Simulation summary

1. thermal ALD of Cu on Cu(111) from Cu(hfac)2, then AlH3(N(CH3)3), doses: 10 Pa for 2 s then 100 Pa for 10 s, with 5 s purges, hfac: hexafluoroacetylacetonate: a mean-field microkinetic model on r2SCAN+rVV10//rev-vdW-DF2 (worse than guessing on published processes) (remark: this model missed its lab check; the precursor already loosens a ligand as it lands; the model has no sink for the precursor's carbon, so any that stays limits growth; the cycles deposit an excess of the co-reactant's metal, off the film's composition, with solid Cu9Al4 favoured; the co-reactant alone keeps depositing its own metal) net areal density of Cu atoms added per cycle at 300 °C 2.9 atoms/nm², net areal density of Cu atoms added per cycle at 400 °C 2.5 atoms/nm²